According to r2SCAN+rVV10 with HSE06 band edges, ordered AgGa0.5Al0.5Se2 in #82 has a p-type pinning level above the valence band edge of -0.17 eV and an n-type doping limit (E_CBM − EF) of 0.67 eV.

According to r2SCAN with HSE06 band edges, ordered Sr0.25Ca0.75HfO3 in #6 has a p-type pinning level above the valence band edge of 1.36 eV and an n-type doping limit (E_CBM − EF) of 0.45 eV.

At the r2SCAN+rVV10 with HSE06 band edges level, Cu3Ga3Te4Se2 in #5 shows a p-type pinning level above the valence band edge of -0.30 eV and an n-type doping limit (E_CBM − EF) of 0.67 eV.

At the r2SCAN+rVV10 with HSE06 band edges level, Mg2In2Se5 in #164 shows a p-type pinning level above the valence band edge of 0.89 eV and an n-type doping limit (E_CBM − EF) of -0.02 eV.

At the r2SCAN with HSE06 band edges level, ordered Mg0.5Zn0.5O in #26 shows a p-type pinning level above the valence band edge of 0.26 eV and an n-type doping limit (E_CBM − EF) of -1.14 eV.

According to r2SCAN+rVV10 with HSE06 band edges, 1T-PtS2 has a p-type pinning level above the valence band edge of -1.30 eV and an n-type doping limit (E_CBM − EF) of -0.82 eV.

At the r2SCAN+rVV10 with HSE06 band edges level, MgGa2Se2S2 in R-3m shows a p-type pinning level above the valence band edge of 0.65 eV and an n-type doping limit (E_CBM − EF) of -0.16 eV.

According to r2SCAN with HSE06 band edges, Na3OCl in Pm-3m (remark: only lower bounds) has a p-type pinning level above the valence band edge of 0.83 eV and an n-type doping limit (E_CBM − EF) of -0.37 eV.